Computed values

1. AgInSn (C2/m): LDA average DOS within approximately ±0.2 eV of the Fermi level 0.451 states/eV per atom
2. In2SnS (Pmn21): r2SCAN ΔEf -0.3 eV/atom
3. Al2P4N3As3 (Amm2), on the lattice of Al2B4N3As3: LDA average DOS within approximately ±0.4 eV of the Fermi level 0.292 states/eV per atom
4. Rh6Cu3AlIn2 (C2/m): r2SCAN ΔEf -0.3 eV/atom
5. Co3Ni5Ge4 (P3m1): PBEsol+DMFT highest long-lived on-site d-electron moment in the paramagnetic (PM) phase 0.347 μ_B, maximum equal-time d-shell moment 1.456 μ_B, quasiparticle mass enhancement factor m*/mb 1.502
6. Ag3Sn (P63/mmc), +1.6% biaxial strain in the (10-10) plane: HSE06 (remark: doubtful) average DOS within approximately ±0.2 eV of the Fermi level 0.181 states/eV per atom
7. OsTlBr6 (R-3m), +1.5% uniaxial strain along [11-20], other dimensions held: r2SCAN orientationally averaged effective hole mass (harmonic average) 1.466 m₀, largest local magnetic moment (spin contribution) 1.996 μ_B
8. Ta2Sn3Te10 (P-3m1): r2SCAN+D3(BJ) atomic volume 30 Å3/atom
9. BaAl2PbO6 (R-3): SevenNet-0 (machine-learned potential) lowest zone-center optical phonon frequency (negative if imaginary) 73.08 1/cm
10. HfTaMo2Ge2 (P4mm): LDA average DOS within approximately ±0.2 eV of the Fermi level 0.674 states/eV per atom
11. Ni2Pt7 (Fmmm): r2SCAN (remark: doubtful) ΔEf -0.1 eV/atom
12. TaW5Mo4 (P4/mmm), +3% biaxial strain in the (001) plane: PBEsol E_strained − E_unstrained 43.46 meV atom⁻¹, ⟨σ∥⟩ (tension positive) 14.36 GPa
13. SrScAlSe4 (P4/nbm): r2SCAN (remark: doubtful) orientationally averaged effective hole mass (harmonic average) 1.428 m₀
14. BaAgAl2 (R-3m): HSE06 average DOS within approximately ±0.2 eV of the Fermi level 0.640 states/eV per atom, Fermi-surface average of vF 4.709 10⁵ m/s, polycrystalline shear modulus in the Voigt-Reuss-Hill approximation 24.90 GPa, Young's modulus E in the Hill approximation 62.47 GPa, C11 101.4 GPa, C12 29.96 GPa
15. Cs2MgBr2Cl2 (I4/mmm): HSE06+BSE binding energy Eb of the lowest-energy direct exciton 0.732 eV, lowest bright exciton energy 4.824 eV, n(589 nm) with excitonic effects 1.838
16. Na2ScCrO4 (P2/m): PBEsol+SOC magnetic moment per atom 0.4 Bohr magnetons per atom
17. SrPbW2S8 (I-4): r2SCAN theoretical Eg^dir 1.465 eV
18. SrCuSCl (P4/nmm): r2SCAN ΔEf -1.6 eV/atom
19. Ca2TeSeS2 (Pmm2): rev-vdW-DF2 atomic volume 25 Å3/atom
20. TiCo4Ir3 (I4/mmm), at 9 GPa: r2SCAN (remark: doubtful) lattice parameter a 4.135 Å, length of lattice vector c 11.78 Å, theoretical density 14.19 g cm⁻³, average nearest-neighbor distance 2.531 Å, average nearest-neighbor distance at the 8-coordinate Ir site 2.538 Å
21. Ca2Al2Te5 (P-3m1), +0.8% biaxial strain in the (0001) plane: PET-OMAD-S+D3(BJ) (machine-learned potential) atomic volume 31 Å3/atom
22. Ru2NiAl (Fm-3m): PBEsol C44 180.5 GPa, Poisson's ratio (Voigt–Reuss–Hill average) 0.315, longitudinal sound velocity vl (polycrystalline) 6.378 km s⁻¹, speed of sound (shear waves, polycrystal) 3.313 km s⁻¹, Debye temperature from elastic constants 474.5 K
23. W2MnPtNi2 (P4mm), -1.6% biaxial strain in the (100) plane: PBEsol atomic volume 13 Å3/atom
24. C2H5O3Re (P21/c): HSE06+D3 min. O–1NN distance 1.704 Å, longest center-to-vertex distance in the O coordination polyhedron 1.707 Å